Simulation summary

| compound | symmetry | case | theory | remark | result |
|---|---|---|---|---|---|
| YSc₃O₆ (yttrium scandium oxide) | R3 | - | MACE-MPA-0 (machine-learned potential) | - | formation energy per atom -3.66 eV per atom |
| La2Zr2O7 | Fd-3m | - | PBEsol | doubtful | mh* (harmonic average over directions) 0.805 m0 |
| Mo₃S₅Se₃W | Pm | uniaxially strained by +3% along [010], zero transverse strain | PBE+D3(BJ) | - | minimum optical phonon frequency ω_min at the Γ point (imaginary modes negative) 28.30 1/cm; average high-frequency dielectric constant 13.11; orientationally averaged refractive index in the long-wavelength limit 3.620 |
| Sc2SeTe2 | - | sheet, +1.2% uniaxial strain in its plane, at right angles to a shortest lattice vector | PBEsol | doubtful | effective mass of electrons 0.51 m0 |
| zirconium nitride bromide (ZrNBr) | - | nanosheet | HSE06@PBE | - | IP 6.98 eV |
| AsBrZn₂ | R3m | [112̄0] axis strained uniaxially by +0.75% | LDA | without LO-TO splitting | highest-frequency Γ mode without LO–TO splitting 275 1/cm |
| W-Cu compound WCu | R3̄m | under biaxial strain of -2.25% in the (0001) plane, other dimensions fixed | PBEsol | - | density of states within about 0.2 eV of the Fermi energy 0.562 states/eV per atom; average vF 6.313 10⁵ m/s; elastic strain energy 31.05 meV per atom; ⟨σ∥⟩ (tension positive) -16.55 GPa |
| ordered Ge₀.₅Si₀.₅O₂ | Cmmm | - | PBEsol | - | theoretical minimum direct band gap 2.659 eV |
| Sr2ZrSnO6 | C2/m | - | LDA | without LO-TO splitting | highest-frequency Γ mode without LO–TO splitting 791 1/cm |
| ordered Hf₀.₂₅Ti₀.₇₅Si | Pm | biaxially strained by +2% in the (001) plane | r2SCAN | - | density of states within about 0.2 eV of the Fermi energy 0.277 states/eV per atom; elastic strain energy 10.79 meV per atom; ⟨σ∥⟩ (tension positive) 5.652 GPa |
| C₂SiTi | P3m1 | biaxially strained by +2% in the (0001) plane | LDA | - | effective mass of electrons 0.81 m0 |
| CsCl-type ruthenium monosilicide | Pm3̄m | - | LDA | - | density of states within about 0.2 eV of the Fermi energy 0.117 states/eV per atom; E − E(P213) -12.92 meV per atom |